First-principles data

| Crystal | System | Method | Remark | log10(rate on TiN(100) / rate on Si3N4) at 150 °C | log10(rate on TiN(100) / rate on Si3N4) at 250 °C |
|---|---|---|---|---|---|
| bare TiN(100) surface relative to an amorphous Si3N4 surface with NH2 and NH densities of 4.3 and 4.3 nm⁻² | initial uptake of bis(N,N'-diisopropylacetamidinato)cobalt with no inhibitor, precursor at 10 Pa | transition-state theory on rev-vdW-DF2//r2SCAN+rVV10 (no better than guessing on published processes) | this method missed its lab check on sticking probabilities; first steps on ideal surfaces, not a film's selectivity; one patch of a glass that a learned potential made; the slab has a lower form; this approach missed its lab check on selectivity; uptake on Si3N4 may be too high; uptake on TiN(100) may be too high | 2.4 | 3.4 |